Formula, Space group, System, Method, Remark, Result, experiment
V5Al2C3, "R-3m, rhombohedral", -, r2SCAN meta-GGA, -, E_form -0.60 eV per atom, -
MgS2, "Pbca, orthorhombic", -, r2SCAN meta-GGA, -, volume 19.2 A^3/atom, -
UCu2Ge2, "I4/mmm, tetragonal", -, r2SCAN meta-GGA, -, maximum local magnetic moment 2.51 μB; magnetization 0.00 T; modulus of the electron spin polarization P(EF) 0.0 %; magnetic energy difference ΔE = E_other − EFM (lowest-energy other order) -10 meV per magnetic atom, "ordered moment 1.6 μB (ThCr2Si2 type, for U), saturation moment per atom 0.176 μB"
ZrBe2C2, "P-3m1, trigonal", -, HSE06 hybrid DFT, -, calculated energy band gap 0.00 eV, -
Lu2S3, R-3c, -, r2SCAN meta-GGA, -, density 6.26 g cm⁻³; decomposition energy (negative if stable) 16 meV atom⁻¹; cohesive energy Ec 5.81 eV per atom, density 6.26 g/cm³ (corundum)
LuMoO4(OH), P21/c, "gap: HSE06, wavelength: 589, thickness: 500", "r²SCAN with independent particles and HSE06's gap, where absorption reaches 1 per μm", "by direct transitions alone, 0.07 eV above the indirect gap", E(α = 1 μm⁻¹) 4.96 eV, -
cubic CsSrCl3, Pm-3m, start: r²SCAN, G0W0 from r²SCAN, -, lowest direct r2SCAN+G0W0 bandgap 8.40 eV; minimum direct gap minus fundamental gap from G0W0 on top of r2SCAN 0.19 eV, -
LaCo2B2, "I4/mmm, tetragonal", -, r2SCAN meta-GGA, -, bulk elastic modulus 144 GPa, -
HgAu2O2, "P41212, tetragonal", -, r²SCAN+rVV10, -, shear modulus 16 GPa; Young's modulus of elasticity 46 GPa, -
BaPbLaFeO6, P-1, -, r²SCAN+U, -, maximum local magnetic moment 3.95 μB; magnetization 0.00 T; magnetic energy difference ΔE = E_other − EFM (lowest-energy other order) -66 meV per magnetic atom, -
UMnB4, Pbam, -, r2SCAN meta-GGA, the crystal is unstable, exothermicity of the reaction with ice 2.69 eV per molecule, -
SrPd3O4, Pm-3n, -, DFT (PBE), -, density 7.62 g cm⁻³; decomposition energy (negative if stable) -81 meV atom⁻¹; cohesive energy Ec 4.29 eV per atom; Fermi-level density of states 0.16 per eV per atom, -
CsCl-type TlBr, -, -, r2SCAN meta-GGA, -, r2SCAN electronic dielectric constant 5.67, electronic permittivity 5.34 (cubic)
AgGaSi2P4, I-42m, -, HSEsol, -, volume 19.1 A^3/atom, -
orthorhombic NiGe, Pnma, -, DFT (PBE), -, E_form -0.30 eV per atom, -
MgMn4Al8, "I4/mmm, tetragonal", -, r2SCAN meta-GGA, the magnetic order is undecided, maximum local magnetic moment 2.63 μB; magnetization 0.00 T; modulus of the electron spin polarization P(EF) 0.0 %; magnetic energy difference ΔE = E_other − EFM (lowest-energy other order) -1.3 meV per magnetic atom, -